Calculated properties

the reaction RuH2(PF3)2* → RuH2(PF3)* + PF3* on Ru(0001) was studied in harmonic transition-state theory on optB88-vdW//rev-vdW-DF2 (remark: the same calculation in rev-vdW-DF2 missed its lab check on barriers; an earlier saddle may be higher), where its common logarithm of the rate constant of the back reaction in s⁻¹ per site, at 300 °C and unit coverages equals 8.5.
Within harmonic transition-state theory on r2SCAN+rVV10//rev-vdW-DF2, the step in which adsorbed MoO2I2 and adsorbed B react to give adsorbed MoO2I and adsorbed BI on Mo(110) (remark: the same calculation in rev-vdW-DF2 missed its lab check on barriers; a bond is so stretched that an adsorbate may be little more than its pieces) is found to have a common logarithm of the rate constant of the back reaction in s⁻¹ per site, at 300 °C and unit coverages of 9.3.
Within harmonic transition-state theory on optB88-vdW//rev-vdW-DF2, the surface reaction CH3Br(a) → CH3(a) + Br(a) on the Si termination of hexagonal MoSi2(10-11) (remark: the same calculation in rev-vdW-DF2 missed its lab check on barriers; the surface itself rearranges) is found to have a common logarithm of the rate constant of the back reaction in s⁻¹ per site, at 300 °C and unit coverages of -9.2.
Si3H8(ads) → SiH3SiHSiH3(ads) + H(ads) on TiSi2(111) (C54 phase, Si termination, Cl precoverage 10.3 nm⁻²) (A = 1.36 nm²) was studied in harmonic transition-state theory on RPBE//rev-vdW-DF2 (remark: the surface itself rearranges; the layer rearranges into a lower form than its reference; an adsorbed state may be short-lived; the layer rearranges into a higher form than its reference, and a lower one may exist; the layer has a lower arrangement that the search missed; counts from the reactant's rearranged layer; the top may be too high, as its layer is in a higher form than the reactant's; may include a further rebuilding of the surface), where its common logarithm of the rate constant of the back reaction in s⁻¹ per site, at 300 °C and unit coverages equals -4.8.
RhH(PF3)2(a) → Rh(PF3)2(a) + H(a) on the Rh(111) facet was studied in harmonic transition-state theory on rev-vdW-DF2 (remark: this method missed its lab check on barriers), where its common logarithm of the rate constant of the back reaction in s⁻¹ per site, at 300 °C and unit coverages equals 12.6.
Within harmonic transition-state theory on rev-vdW-DF2, the step in which surface-bound Al(CH3CH(CH2)CH3)3 and IrCl(CO)3 react to leave Al(CH3CH(CH2)CH3)3Cl and Ir(CO)3 bound to the (110) face of IrAl terminated by aluminum and iridium (remark: this method missed its lab check on barriers; a bond is so stretched that an adsorbate may be little more than its pieces; only an estimate, as no saddle converged) is found to have a common logarithm of the rate constant of the back reaction in s⁻¹ per site, at 300 °C and unit coverages of 6.8.